Calculated properties

At the DFT-r2SCAN level, bismuth indium iridium oxide (BiInIrO6) [P-31c] (at T = 300 K) shows a phonon frequency below which 50% of the heat is carried of 49 cm-1 and a phonon frequency below which 90% of the heat is carried of 286 cm-1. According to DFT-r2SCAN, Dy(SeO3)Cl [Pnma] (at T = 300 K) has a phonon frequency below which 50% of the heat is carried of 44 cm-1 and a phonon frequency below which 90% of the heat is carried of 145 cm-1. At the DFT-r2SCAN level, melilite-type Dy2Be2GeO7 (at T = 600 K) shows a phonon frequency below which 50% of the heat is carried of 51 cm-1 and a phonon frequency below which 90% of the heat is carried of 259 cm-1. According to r2SCAN+U, gadolinium manganese oxide (GdMn2O5) [Pbam] (at T = 300 K) has a phonon frequency below which 50% of the heat is carried of 64 cm-1 and a phonon frequency below which 90% of the heat is carried of 188 cm-1. According to DFT-r2SCAN, ScRuSbO6 [P4_2nm] (at T = 300 K) has a phonon frequency below which 50% of the heat is carried of 84 cm-1 and a phonon frequency below which 90% of the heat is carried of 207 cm-1. According to r2SCAN+rVV10, Mg2Ga2Te5 [P-3m1] (at 300 K) has a phonon frequency below which 50% of the heat is carried of 42 cm-1 and a phonon frequency below which 90% of the heat is carried of 76 cm-1. At the DFT-r2SCAN level, BaSr2O3 [P-3m1] (at 300 K) shows a phonon frequency below which 50% of the heat is carried of 61 cm-1 and a phonon frequency below which 90% of the heat is carried of 207 cm-1. According to DFT-r2SCAN, CaSe2 [I4/mcm] (at 600 K) has a phonon frequency below which 50% of the heat is carried of 62 cm-1 and a phonon frequency below which 90% of the heat is carried of 127 cm-1. At the r2SCAN+rVV10 level, PtSe2O5 [C2/c] (at T = 300 K) shows a phonon frequency below which 50% of the heat is carried of 38 cm-1 and a phonon frequency below which 90% of the heat is carried of 153 cm-1. According to r2SCAN+rVV10, SnTeSe4 [C2/m] (at T = 300 K) has a phonon frequency below which 50% of the heat is carried of 36 cm-1 and a phonon frequency below which 90% of the heat is carried of 99 cm-1. According to r2SCAN+U, zinc nickel fluoride (ZnNi2F6) [P4_2/mnm] (at T = 300 K) has a phonon frequency below which 50% of the heat is carried of 84 cm-1 and a phonon frequency below which 90% of the heat is carried of 197 cm-1. According to DFT-r2SCAN, RhSi2O(PO4)3 [P321] (at T = 600 K) has a phonon frequency below which 50% of the heat is carried of 44 cm-1 and a phonon frequency below which 90% of the heat is carried of 295 cm-1. At the DFT-r2SCAN level, CrAsTe [P2_13] (at T = 300 K) shows a phonon frequency below which 50% of the heat is carried of 60 cm-1 and a phonon frequency below which 90% of the heat is carried of 90 cm-1. According to DFT-r2SCAN, L12 FeNi3 [Pm-3m] (at T = 600 K) has a phonon frequency below which 50% of the heat is carried of 162 cm-1 and a phonon frequency below which 90% of the heat is carried of 224 cm-1. According to DFT-r2SCAN, A-type Eu2O3 [P-3m1] (at 600 K) has a phonon frequency below which 50% of the heat is carried of 64 cm-1 and a phonon frequency below which 90% of the heat is carried of 267 cm-1. At the DFT-r2SCAN level, strontium scandium gallium sulfide (Sr2ScGaS5) [Cmc2_1] (at T = 600 K) shows a phonon frequency below which 50% of the heat is carried of 47 cm-1 and a phonon frequency below which 90% of the heat is carried of 157 cm-1. At the DFT-r2SCAN level, barium tungsten nitride (Ba2WN3) [P-1] (at T = 300 K) shows a phonon frequency below which 50% of the heat is carried of 44 cm-1 and a phonon frequency below which 90% of the heat is carried of 115 cm-1. At the r2SCAN+U level, magnesium cobalt manganese oxide (MgCo3MnO8) [C2] (at T = 600 K) shows a phonon frequency below which 50% of the heat is carried of 121 cm-1 and a phonon frequency below which 90% of the heat is carried of 328 cm-1. According to r2SCAN+U, magnesium cobalt fluoride (MgCoF4) [I4_1md] (at T = 600 K) has a phonon frequency below which 50% of the heat is carried of 93 cm-1 and a phonon frequency below which 90% of the heat is carried of 257 cm-1. According to DFT-r2SCAN, manganese indium chromium selenide (Mn2InCr3Se8) [R-3m] (at T = 300 K) has a phonon frequency below which 50% of the heat is carried of 37 cm-1 and a phonon frequency below which 90% of the heat is carried of 104 cm-1. According to DFT-r2SCAN, calcium tin nitride (Ca7SnN6) [Ibam] (at T = 600 K) has a phonon frequency below which 50% of the heat is carried of 63 cm-1 and a phonon frequency below which 90% of the heat is carried of 241 cm-1. At the r2SCAN+rVV10 level, ordered Cd0.5Zn0.5SnAs2 [I-4] (at T = 600 K) shows a phonon frequency below which 50% of the heat is carried of 32 cm-1 and a phonon frequency below which 90% of the heat is carried of 83 cm-1. At the r2SCAN+U level, calcium nickel palladium oxide (CaNiPd3O8) [R-3m] (at T = 300 K) shows a phonon frequency below which 50% of the heat is carried of 79 cm-1 and a phonon frequency below which 90% of the heat is carried of 197 cm-1. According to DFT-r2SCAN, Co(IO3)2 [P2_1] (at T = 300 K) has a phonon frequency below which 50% of the heat is carried of 41 cm-1 and a phonon frequency below which 90% of the heat is carried of 101 cm-1.